Computed values

Crystal & Space group & Method & V/N [Å³/atom] \\
\hline
trigonal BiSnCuAg & P3m1 & DFT-r2SCAN & 22 \\
MgZnO2 & P3m1 & SevenNet-l3i5+D3(BJ) (machine-learned potential) & 12 \\